{"compound": "Cs3PdH5", "space_group": "P4/mbm", "system": "neutral Cs vacancy (10-fold site), 36-atom cell", "method": "HSE06", "calculated widest band gap in the vicinity of the Fermi level [eV]": 3.209, "calculated gap between the highest occupied and lowest unoccupied levels [eV]": 0.000, "largest local magnetic moment (spin contribution) [μ_B]": 0.329}
{"compound": "WZn2MnO6", "space_group": "R3, #146", "system": "neutral Mn_Zn defect (6-fold site), 40-atom cell", "method": "PBEsol", "remark": "not the ground state", "calculated widest band gap in the vicinity of the Fermi level [eV]": 0.566, "calculated gap between the highest occupied and lowest unoccupied levels [eV]": 0.566}